According to DFT-LDA, Si3C2Sn (space group P3m1) (at 4 GPa) has a calculated band gap of 0.00 eV.
At the HSE06@PBE level, a sheet of MoS2 (+1.2% biaxial strain in its plane) shows a calculated band gap of 1.88 eV.
At the GGA-PBE level, Y3In2GaN6 (space group #99) shows a calculated band gap of 0.39 eV.
At the HSEsol level, tetragonal PTO (space group #99) (+2.4% strain along [100], no Poisson relaxation) shows a calculated band gap of 3.18 eV.
At the DFT-LDA level, trigonal selenium (+0.5% (0001) biaxial strain) shows a calculated band gap of 0.41 eV. In experiments on unstrained Se (hexagonal, P3121), the band gap is 1.77 eV.
According to HSE06@PBE, PbSnF4 (space group C2221) has a calculated band gap of 4.13 eV. In the lab, PbSnF4 (fluorite, Fm-3m) shows a band gap of 3.5 eV (quenched to room temperature).
According to GGA-PBE, HgSnBi2 (space group #160) has a calculated band gap of 0.00 eV.
According to GW (G₀W₀@PBE), quartz-type beryllium fluoride (space group #152) has a calculated band gap of 12.93 eV.